First-principles data

compound	case	functional	remark	E_B(Hf 4f7/2) − E_B(substrate Hf 4f7/2) [eV]	Hf 4f7/2 XPS shift due to initial-state effects, measured from the substrate's own peak [eV]	final-state relaxation term in BE(Hf 4f7/2) − BE(substrate Hf 4f7/2) [eV]
hydroxylated monoclinic HfO2(-111) surface (2.3 terminal OH/nm², 2.3 bridging OH/nm²)	surface Hf atom (bonded to 6 O, and to Cl of the adsorbate; 1.8 Å below the adsorbate-free surface's top heavy atom; one of 2 alike) beside intact adsorbed InCl3, surface coverage 0.76 nm⁻²	r2SCAN ΔSCF on r2SCAN+rVV10 geometries	its lab check passed, but had no case like this; less sure for a transition metal in a compound	0.10	0.07	0.03